Simulation summary

Q: What does scalar-relativistic LDA give for a pair of neutral La and Pb atoms in vacuum (pair energy minus the sum of the isolated-atom energies, lowest state found) (remark: not checked against measurements; lacks spin-orbit coupling, which matters here)?
A: The interaction energy (1.2 Å apart) is 161.3 eV, the interaction energy (1.3 Å apart) is 109.2 eV, the interaction energy (1.4 Å apart) is 74.82 eV, the interaction energy (1.5 Å apart) is 51.42 eV, the interaction energy (1.6 Å apart) is 35.09 eV and the interaction energy (1.8 Å apart) is 15.15 eV.

Task: estimate the scalar-relativistic CCSD(T) result for a pair of neutral Re and Os atoms in vacuum (pair energy minus the sum of the isolated-atom energies, lowest state found) (remark: not checked against measurements).
Answer: interaction energy (0.45 Å apart) 7506.9 eV and interaction energy (0.5 Å apart) 5280.0 eV